CdHgZnS3 (P2_1), Sn_Hg center, 1 in 6
functional: r²SCAN
energy of substitution: 0.44 eV

Cs2MnF2Cl4 (I4/mmm), neutral H interstitial, 36-atom cell
functional: PBEsol+DMFT
largest lasting magnetic moment of any d shell in the paramagnetic regime: 3.294 μB
largest unscreened (instantaneous) d-shell local moment: 3.469 μB

Mg2Pt3Si (R-3m), Pb_Mg center, 1 in 8
functional: r²SCAN
energy of substitution: 2.16 eV

ScAl2N3 (P3m1), neutral V_Sc center (site 2 of 2), 48-atom cell
functional: HSE06+SOC
remark: doubtful
net spin magnetic moment per cell: 3 μB

GdBiO3 (Cm)
functional: GGA-PBEsol
bulk modulus B0: 60 GPa

MgGa2SeSTe2 (P1)
functional: MACE-MPA-0 (machine-learned potential)
speed of sound (shear waves, polycrystal): 1.967 km s⁻¹
θD^el: 212.2 K

Ca3SiO4Br2 (P-1), (010) slab, 14.6 Å film
functional: r²SCAN
EA: 1.49 eV

Ir2Ni (Pnma), (001) slab, 15.8 Å film
functional: r²SCAN
surface energy per unit area: 2.59 J m⁻²